First-principles data

Calculations on GdIBr in #160 with r2SCAN+rVV10 yield a magnetic moment of 2.7 μB/atom. With r2SCAN meta-GGA, we obtain for LuZn3 in Pnma a shear modulus of elasticity of 51.3 GPa and a Young's modulus of 129 GPa.